Calculated properties

Task: estimate the TASK result for GeMg2N4Sn (space group Pmn21).
Answer: calculated energy difference ΔEg between the smallest direct and fundamental band gaps in TASK 0.00 eV

Q: What does TASK give for NbCoGe (space group F-43m)?
A: The calculated energy difference ΔEg between the smallest direct and fundamental band gaps in TASK is 0.47 eV.

Task: estimate the TASK result for wurtz-stannite AgCd2GaS4.
Answer: calculated energy difference ΔEg between the smallest direct and fundamental band gaps in TASK 0.00 eV

Task: estimate the TASK result for CdMgP4Sn2 (space group I-4).
Answer: calculated energy difference ΔEg between the smallest direct and fundamental band gaps in TASK 0.00 eV

Task: estimate the TASK result for AgFO (space group P-1).
Answer: calculated energy difference ΔEg between the smallest direct and fundamental band gaps in TASK 0.13 eV

Q: What does TASK give for Hf2O6Ti (space group P42/mnm)?
A: The calculated energy difference ΔEg between the smallest direct and fundamental band gaps in TASK is 0.00 eV.

Task: estimate the TASK result for AgBS2 (space group I-42d).
Answer: calculated energy difference ΔEg between the smallest direct and fundamental band gaps in TASK 0.16 eV

Task: estimate the TASK result for Ag3Cs3P2 (space group R-3m).
Answer: calculated energy difference ΔEg between the smallest direct and fundamental band gaps in TASK 0.18 eV

Task: estimate the TASK result for AsCdGaS (space group R3m).
Answer: calculated energy difference ΔEg between the smallest direct and fundamental band gaps in TASK 0.00 eV

Q: What does TASK give for Li2SrSiO4 (lithium strontium orthosilicate) (space group P3121)?
A: The calculated energy difference ΔEg between the smallest direct and fundamental band gaps in TASK is 0.19 eV.

Q: What does TASK give for NbIBr3 (space group Immm)?
A: The calculated energy difference ΔEg between the smallest direct and fundamental band gaps in TASK is 0.03 eV.

Q: What does TASK give for In2Te6Zn3 (space group R3)?
A: The calculated energy difference ΔEg between the smallest direct and fundamental band gaps in TASK is 0.00 eV.

Q: What does TASK give for BaCaGe (space group Pnma)?
A: The calculated energy difference ΔEg between the smallest direct and fundamental band gaps in TASK is 0.00 eV.

Q: What does TASK give for Li2Se4SiSr (space group I-42m)?
A: The calculated energy difference ΔEg between the smallest direct and fundamental band gaps in TASK is 0.00 eV.

Q: What does TASK give for cubic BaSnO3 (space group Pm-3m)?
A: The calculated energy difference ΔEg between the smallest direct and fundamental band gaps in TASK is 0.51 eV.

Q: What does TASK give for Sr2HfO4 (space group P42/ncm)?
A: The calculated energy difference ΔEg between the smallest direct and fundamental band gaps in TASK is 0.09 eV.

Task: estimate the TASK result for sulfoapatite Ba10O24P6S.
Answer: calculated energy difference ΔEg between the smallest direct and fundamental band gaps in TASK 0.00 eV

Q: What does TASK give for As4MgSn2Zn (space group I-4)?
A: The calculated energy difference ΔEg between the smallest direct and fundamental band gaps in TASK is 0.00 eV.

Q: What does TASK give for AsHS2 (space group Cc)?
A: The calculated energy difference ΔEg between the smallest direct and fundamental band gaps in TASK is 0.00 eV.

Task: estimate the TASK result for Cu2GeS2Te (space group Imm2).
Answer: calculated energy difference ΔEg between the smallest direct and fundamental band gaps in TASK 0.27 eV

Q: What does TASK give for RbMgPO4 (rubidium magnesium phosphate) (space group Pna21)?
A: The calculated energy difference ΔEg between the smallest direct and fundamental band gaps in TASK is 0.00 eV.

Q: What does TASK give for HPS2 (space group Pna21)?
A: The calculated energy difference ΔEg between the smallest direct and fundamental band gaps in TASK is 0.04 eV.

Task: estimate the TASK result for Ag2SiO3 (silver metasilicate) (space group P212121).
Answer: calculated energy difference ΔEg between the smallest direct and fundamental band gaps in TASK 0.00 eV

Q: What does TASK give for As2OSr4 (space group I4/mmm)?
A: The calculated energy difference ΔEg between the smallest direct and fundamental band gaps in TASK is 0.08 eV.